Computed values

At the DFT (PBEsol) level, Pb2CdSSe2(100) (#44) (10.3 Å thick) shows an electron work function of 4.41 eV.